Calculated properties

MACE-MPA-0 (machine-learned potential) run on TiHf2CN2 (space group P3m1, #156), Ge at the C position (GeC), 1 in 4 finished: energy of substitution = 3.76 eV
DFT (PBE) run on C54-TiSi2, Mo at the Ti position (MoTi), 1 in 12 (remark: doubtful: it includes the strain energy of another functional's geometry) finished: energy of substitution = 0.25 eV
DFT (PBEsol) run on Ge3Si3N8 (space group P-6, #174), C at the N position (CN) (next to 3 Ge), 1 in 16 finished: energy of substitution = 2.86 eV
SevenNet-0 (machine-learned potential) run on Hf6O (hafnium oxide) (space group P-31c, #163), C at the O position (CO), 1 in 6 finished: energy of substitution = 3.91 eV